Simulation summary

Calculations on GaTaO4 (I41md) with HLE17 yield a computed smallest direct gap of 2.661 eV.